Simulation summary

Within a mean-field microkinetic model on r²SCAN+rVV10//rev-vdW-DF2 (worse than guessing on published processes), thermal ALD of Co on Co(0001) using Co2(CO)8 and (CH3)3CNH2 (doses: 10 Pa for 2 s then 100 Pa for 10 s, with 5 s purges) (remark: this model missed its lab check; the model has no sink for the precursor's carbon, so any that stays limits growth; saturation is unsure, as dense layers rebuild the surface; unlimited, CVD-like growth from an endless supply of gas, with solid C favoured; not yet steady) is found to have a net growth per cycle of cobalt at a deposition temperature of 100 °C of 53 atoms/nm².